Simulation summary

When Gd3BiO7 in Cmcm is calculated with r²SCAN, the elastic stiffness constant C44 is 81.8 GPa, the elastic stiffness constant C55 is 82.7 GPa and the elastic stiffness constant C66 is 73.8 GPa. We ran r²SCAN on Bi6ScNb3O18 in P1 and found that its elastic stiffness constant C44 is 47.2 GPa, its elastic stiffness constant C55 is 59.5 GPa, its elastic stiffness constant C66 is 47.4 GPa, its elastic stiffness constant C14 is 0.3 GPa, its elastic stiffness constant C15 is -0.5 GPa and its elastic stiffness constant C16 is 3.9 GPa.